NdCrO3 (Pnma) by r2SCAN+U → root-mean-square displacement of oxygen atoms along a at 298 K 0.075 angstrom, u<sub>rms</sub>(O) along b at 298 K 0.073 angstrom, square root of the c-axis mean-square displacement (MSD) of O at 298 K 0.072 angstrom
MoSi2-type Hf<sub>2</sub>Cu (I4/mmm, No. 139) by r2SCAN → high-energy cut-off of the phonon spectrum 21 meV
PdPtF<sub>6</sub> (R-3, No. 148) by r2SCAN → percentage change in lattice constant a for a volume change of 1% 0.47, percent expansion of the c axis for 1% volume expansion 0.07
cubic scandium fluoride by r2SCAN → ν of the strongest IR band 468 1/cm, intensity of the strongest IR band 1633 km/mol, total IR intensity 2148 km/mol, maximum polar-mode LO frequency ω<sub>LO</sub> 672 1/cm